First-principles data

formula & symmetry & case & functional & ΔE_sub [eV] \\
\hline
hexagonal Sb2Te & P-3m1 & Co substituting for Sb (site 3 of 3), 1 in 24 & r2SCAN+rVV10 & 1.89 \\